Simulation summary

When the gas-phase reaction TiF4 + SiH4 → TiHF3 + SiH3F is calculated with r²SCAN-D4//PBE0-D3(BJ) (remark: not checked against measurements), the enthalpy of activation at 298 K (one step, relative to separated reactants) is 101.6 kJ mol⁻¹.